Calculated properties

crystal  system  functional  remark  W 4f7/2 binding energy (referenced to the Fermi level, calibrated to one measured line) [eV]  W 4f7/2 BE shift from the substrate signal [eV]  W 4f7/2 CLS in the initial-state approximation, relative to the substrate peak [eV]  final-state component of the W 4f7/2 CLS (referenced to the substrate line) [eV]
bare W(110)  surface W atom (bonded to 10 W, and to C and Ni of the adsorbate; level with the adsorbate-free surface's top heavy atom; one of 2 alike) beside the adsorbed product of the step Ni(CO)4 → Ni(CO)3* + CO*, coverage 0.88 per nm²  r2SCAN ΔSCF on r2SCAN+rVV10 geometries  its lab check passed, but had no case like this; the product may have lower forms  31.15  -0.24  -0.18  -0.06